Q: What does r²SCAN give for an O atom (bonded to 2 In and 2 Zn at 1.94 to 2.22 Å) in amorphous In-Ga-Zn-O (In:Ga:Zn = 2:1:2) (non-defective cell, melt-quench realization 2) (remark: such values missed their lab check; a learned potential made the glass)?
A: The ¹⁷O C_Q is -3.61 MHz and the EFG asymmetry parameter η is 0.45.

Task: estimate the PBE0-D3(BJ)//ωB97X-D3(BJ) result for the gas-phase ion-pair formation e⁻ + Fe(CO)4(NCMe) → Fe(CO)3(NCMe)⁻ + CO⁺ + e⁻ (NCMe: acetonitrile) (remark: not checked against measurements; the double hybrid and the other functionals disagree).
Answer: 0 K thermochemical threshold energy 14.25 eV